DFT results

Tl2Ag2GeTe4 (Fmm2) by r2SCAN+rVV10 => formation energy -0.19 eV/atom
Fr2BiNpO6 (Fm-3m) by r2SCAN => formation energy -2.08 eV/atom
CsScCl3 (P6_3/mmc) by HSEsol => formation energy -2.20 eV/atom
SrCaF4 (Pmn2_1) by r2SCAN => formation energy -4.20 eV/atom
Zr4VSi3 (I4/mcm) by PBE => formation energy -0.78 eV/atom
Ba3P14 (C2) by r2SCAN+rVV10 => formation energy -0.60 eV/atom
Cl2·2H2O (Cm) by r2SCAN+D4 => formation energy -0.82 eV/atom
Cs4Zn2TeS3 (Cm) by r2SCAN+rVV10 => formation energy -1.22 eV/atom
Cs3Sb7 (R-3) by r2SCAN+rVV10 => formation energy -0.36 eV/atom
LiFeW3Cl12 (P2) by r2SCAN+U+rVV10 => formation energy -1.22 eV/atom
ZnPtO3 (R-3) by vdW-DF-cx => formation energy -0.93 eV/atom
Tm3Ni7B2 (R-3m) by PBE => formation energy -0.54 eV/atom
HgTiI3 (P-6c2) by r2SCAN+rVV10 => formation energy -0.65 eV/atom
MgTiO2 (R3m) by r2SCANh => formation energy -2.80 eV/atom
Zn4TlAs3 (Amm2) by r2SCAN+rVV10 => formation energy -0.15 eV/atom
NaTl4O2Br (C2/c) by r2SCAN+rVV10 => formation energy -0.89 eV/atom
Rb2Co2O5 (Cmc2_1) by r2SCAN+U => formation energy -1.21 eV/atom
SrRu2Ge2 (I4/mmm) by r2SCAN => formation energy -0.55 eV/atom
HoHSe (P-6m2) by r2SCAN => formation energy -1.66 eV/atom
Rb2FeF6 (I4/mmm) by r2SCAN => formation energy -2.72 eV/atom
monoclinic trinickel tetraselenide by r2SCAN+rVV10 => formation energy -0.34 eV/atom
Na2PtI6 (R3) by r2SCAN+rVV10 => formation energy -0.73 eV/atom
TlMgPS4 (C2/m) by r2SCAN+rVV10 => formation energy -0.75 eV/atom
CaC2O4Cl2 (Fdd2) by PBE => formation energy -1.66 eV/atom